CuAg2NTe4 in P-421m, tetragonal was studied in r2SCAN+SOC, where its density of states within about 0.4 eV of the Fermi energy equals 0.448 states/eV per atom.
Within r2SCAN+D3(BJ)-ATM, nitrogen incorporated on the oxygen sublattice in ZrHf3O in Pm-3m, cubic (sublattice concentration 1/8) is found to have a density of states within about 0.4 eV of the Fermi energy of 0.683 states/eV per atom.
Within BEEF-vdW, MnTiS4 in C2/m, monoclinic is found to have a density of states within about 0.4 eV of the Fermi energy of 0.292 states/eV per atom, a spin polarization near the Fermi level of -12.90 % and a largest local magnetic moment (spin contribution) of 2.838 μB.
A neutral platinum-site vacancy (site 1 of 2) in Pt3TaSe8 in P-3m1, trigonal (36-atom supercell) was studied in r2SCAN+rVV10, where its density of states within about 0.4 eV of the Fermi energy equals 0.424 states/eV per atom.
Within DFT (PBEsol), Sc substituting for Zr (site 1 of 2) in Zr4TiC5 in C2/m (1 in 12) is found to have a density of states within about 0.4 eV of the Fermi energy of 0.188 states/eV per atom.
Ni2CoSi3 in P21/m, monoclinic was studied in BEEF-vdW, where its density of states within about 0.4 eV of the Fermi energy equals 0.284 states/eV per atom.
Within TM, a neutral barium-site vacancy in SnAgBa in P4/nmm, tetragonal (24-atom supercell) is found to have a density of states within about 0.4 eV of the Fermi energy of 0.700 states/eV per atom.
IrNiCuS4 in Imma, orthorhombic was studied in PBEsol+SOC, where its density of states within about 0.4 eV of the Fermi energy equals 0.512 states/eV per atom.
A neutral Bi vacancy (next to 3 Al and 1 Ga) in GaAlBi2 in R3m (28-atom cell) was studied in WC, where its density of states within about 0.4 eV of the Fermi energy equals 0.362 states/eV per atom.
Within hybrid DFT (HSE06), a neutral Co vacancy in NbCo2Al3 in P4/mmm (24-atom cell) is found to have a density of states within about 0.4 eV of the Fermi energy of 0.331 states/eV per atom.
Sc10Sb3Te3 in P-62m was studied in mBEEF, where its density of states within about 0.4 eV of the Fermi energy equals 0.754 states/eV per atom.
Pb substituting for Sn in Pd2AuSnSb in P3m1 (1 in 6) was studied in HSE12s, where its density of states within about 0.4 eV of the Fermi energy equals 0.296 states/eV per atom.
Within DFT (r2SCAN), a neutral germanium-site vacancy in Ga2GeBi in I-42d, tetragonal (32-atom supercell) is found to have a density of states within about 0.4 eV of the Fermi energy of 0.493 states/eV per atom.
Within r2SCAN+rVV10, HfZr3Co4 in Pmmm is found to have a density of states within about 0.4 eV of the Fermi energy of 1.105 states/eV per atom.
CdSiAs2 in P-4m2, tetragonal was studied in DFT (r2SCAN), where its density of states within about 0.4 eV of the Fermi energy equals 0.113 states/eV per atom.
Within DFT (r2SCAN), NiRhZrMg in F-43m, cubic is found to have a density of states within about 0.4 eV of the Fermi energy of 0.639 states/eV per atom.
Niobium incorporated on the tantalum sublattice in Ru5Ta2As in Pbam, orthorhombic (sublattice concentration 1/8) was studied in DFT (PBEsol), where its density of states within about 0.4 eV of the Fermi energy equals 0.499 states/eV per atom.
Silicon incorporated on the oxygen sublattice (site 1 of 2) in 6H-FeBaO3 in P63/mmc, hexagonal (sublattice concentration 1/18) was studied in DFT (PBEsol), where its density of states within about 0.4 eV of the Fermi energy equals 0.438 states/eV per atom, its spin polarization near the Fermi level equals -37.03 %, its net magnetic moment of the simulation cell (spin only) equals 17.56 μB and its largest local magnetic moment (spin contribution) equals 3.038 μB.
Within WC, arsenic incorporated on the aluminum sublattice in γ-AlTi (dopant: As, 12.5%) is found to have a density of states within about 0.4 eV of the Fermi energy of 0.776 states/eV per atom.
Within BEEF-vdW, neutral antisite zirconium on the silver sublattice in AgPtZr4 in P4/mmm, tetragonal (24-atom supercell) is found to have a density of states within about 0.4 eV of the Fermi energy of 0.831 states/eV per atom.
Within rVV10, neutral antisite tellurium on the molybdenum sublattice (site 1 of 2) in VMo2WTe8 in P1, triclinic (24-atom supercell) (remark: doubtful: it relaxed to a cell whose proportions differ from the given one's by over 8%) is found to have a density of states within about 0.4 eV of the Fermi energy of 0.596 states/eV per atom, a spin polarization near the Fermi level of -2.57 %, a net magnetic moment of the simulation cell (spin only) of 0.470 μB and a largest local magnetic moment (spin contribution) of 0.248 μB.
Within DFT (PBEsol), chlorine incorporated on the oxygen sublattice in PtScRa2O6 in Fm-3m, cubic (sublattice concentration 1/24) is found to have a density of states within about 0.4 eV of the Fermi energy of 0.498 states/eV per atom.
Within DFT (LDA), Sc5Ge2Te2 in Cmce is found to have a density of states within about 0.4 eV of the Fermi energy of 0.829 states/eV per atom.
S substituting for O (next to 4 Ca) in Ca2Ru2O7 in I41/amd (1 in 28) was studied in DFT (r2SCAN), where its density of states within about 0.4 eV of the Fermi energy equals 0.554 states/eV per atom.